DFT results

Task: estimate the r2SCAN meta-GGA result for Na5Ti2S6 in C2/c, No. 15.
Answer: 3d orbital population per Ti atom (occupied states) 2.7, centroid of the occupied Ti 3d PDOS (E_VBM = 0) -2.79 eV, 3p orbital population per S atom (occupied states) 5.0 and centroid of the occupied S 3p PDOS (E_VBM = 0) -2.78 eV